crystal & symmetry & system & theory & remark & electron affinity [eV] & experiment \\
\hline
(10-10) layered hexagonal AlN surface & #194 & film 11.5 angstroms in thickness & PBE & - & 2.90 & AlN (wurtzite, P63mc): electron affinity 1.9 eV (298 K) \\
(10-10) wurtzite BN surface & - & film 8.8 angstroms in thickness & revPBE & - & 2.38 & BN (cubic, F-43m): electron affinity -0.3 eV \\
(001) HfOS surface & #198 & film 8.4 angstroms in thickness & HSE06@PBE & - & 2.46 & - \\
(110) 3C-SiC surface & #216 & 4.6 Å slab, dangling bonds saturated with H & LDA & - & 2.85 & - \\
CdI2-type HfSe$_2$ & - & isolated sheet, 4-layer stack & PBE & - & 5.08 & - \\
GaBP2 & P3m1 & (11-20) surface, 3.5 Å film & SCAN & - & 4.35 & - \\
In$_2$SbBi & - & (11-20)-oriented film, approximately 7 Å thick, {110} in cubic notation, with phosphorus replacing the outermost bismuth & HSE06 & - & 4.25 & - \\
(001) rock-salt MgS surface & - & film 10.4 angstroms in thickness & r2SCAN & - & 2.24 & - \\
brookite TiO2 & Pbca & (010) surface, 13.9 Å film & optB88-vdW & - & 5.56 & TiO2 (phase not stated): electron affinity 4.1 eV \\
(010) Ge$_2$Sb$_2$Te$_5$ surface & #8 & film 6.0 angstroms in thickness & PBEsol & - & 3.86 & - \\
Sb$_3$GaSe$_4$Te$_2$ & #8 & isolated sheet, 2-layer stack & r2SCAN & doubtful & 4.57 & - \\
α-PbO & #129 & isolated sheet, 2-layer stack & PW91 & - & 2.27 & - \\